Task: estimate the SG4 result for the AlAg8(001) surface (space group I4/mmm) (8.1 Å slab).
Answer: electron work function 4.24 eV

Q: What does HISS give for the (100) surface of Ir2CuO6 (space group P42/mnm) (4.5 Å film)?
A: The electron work function is 7.35 eV.

Q: What does DFT (r2SCAN) give for the Al3AgCo2(110) surface (space group P4/mmm) (6.0 Å slab)?
A: The electron work function is 4.76 eV.

Task: estimate the r2SCAN+SOC result for the (010) surface of Pb3SnS4 (space group C2/m) (6.2 Å film) (remark: doubtful).
Answer: electron work function 3.98 eV

Q: What does DFT-PBEsol give for the UAsS(100) surface (space group I4/mmm) (5.7 Å slab)?
A: The electron work function is 4.16 eV.

Task: estimate the r2SCAN+D3(BJ) result for an isolated sheet of 1T-HfTe2 (3 ML).
Answer: electron work function 4.82 eV

Task: estimate the DFT (LDA) result for the ω-Ti(10-11) surface (20.5 Å slab).
Answer: electron work function 3.90 eV
In experiments on Ti (phase not stated), the work function is 4.53 eV (thermionic).

Task: estimate the AM05 result for the Ni3Mn(0001) surface (space group P6_3/mmc) (8.1 Å slab).
Answer: electron work function 4.53 eV

Q: What does DFT (r2SCAN) give for a Ge-for-Ga substitution (GeGa) (next to 1 In, 2 S and 1 Se) in a sheet of Ga3In3SSe5 (1 of 9 replaced) (remark: doubtful)?
A: The electron work function is 4.72 eV.

Q: What does DFT (LDA) give for the Al2Ag3Au3(10-10) surface (space group P-62m) (12.5 Å slab)?
A: The electron work function is 4.70 eV.

Q: What does DFT (r2SCAN) give for the AlHf4P(100) surface (space group I422) (9.8 Å slab)?
A: The electron work function is 3.17 eV.

Q: What does GAM give for the ZnTiZr4(101) surface (space group P4/mmm) (9.0 Å slab)?
A: The electron work function is 3.32 eV.

Q: What does HLE17 give for the VNb3(110) surface (space group Fm-3m) (6.8 Å slab) (remark: doubtful: the run may have ended in a false, metastable or unconverged electronic or spin state)?
A: The electron work function is 4.71 eV.

Q: What does hybrid DFT (HSE06) give for the AuNiPd2(10-10) surface (space group R-3m) (6.4 Å slab)?
A: The electron work function is 4.80 eV.

Task: estimate the SOGGA result for the Mo5W4(110) surface (space group I4/mmm) (13.3 Å slab).
Answer: electron work function 4.69 eV

Q: What does DFT (r2SCAN) give for the CuCo5Ti4(101) surface (space group P4/mmm) (8.7 Å slab) (remark: doubtful)?
A: The electron work function is 3.72 eV.

Task: estimate the hybrid DFT (HSE06) result for the (110) surface of Pt3Sb2 (space group Ibam) (11.1 Å film).
Answer: electron work function 4.58 eV

Task: estimate the DFT-PBEsol result for a (110) slab of SnPtSc (thickness ~9 Å, Pd replacing the outermost Pt atoms).
Answer: electron work function 3.88 eV

Task: estimate the DFT-PBEsol result for the Cu4Ti3Si2(10-10) surface (space group P-62m) (15.7 Å slab).
Answer: electron work function 3.73 eV

Q: What does DFT (r2SCAN) give for the Rb3O4F(100) surface (space group I4/mmm) (10.1 Å slab)?
A: The electron work function is 3.78 eV.

Task: estimate the DFT (LDA) result for the ZnRh5(101) surface (space group P4/mmm) (10.5 Å slab).
Answer: electron work function 4.99 eV

Task: estimate the DFT (LDA) result for the CuNb2CS2(11-20) surface (space group P3m1) (5.0 Å slab).
Answer: electron work function 4.85 eV

Task: estimate the DFT-PBEsol result for the BiIn2Sr(100) surface (space group Pmmn) (4.9 Å slab).
Answer: electron work function 3.81 eV

Q: What does DFT-PBEsol give for the Pd3Ti2(010) surface (space group Cmcm) (7.0 Å slab)?
A: The electron work function is 4.40 eV.